According to ωB97M-V//r2SCAN+rVV10, HfCp(NMe2)3 adsorbed on Si(100)-(2×1), with one F on each dimer atom (coverage 0.85 per nm², reacted: split into HfC9H17N2F (with F from the surface, unbound) and C2H6N (on Si), 1 Hf-N bond opened) (remark: not checked against measurements; other products may be lower) has a reactive adsorption energy from the gas (negative if exothermic) of -1.92 eV.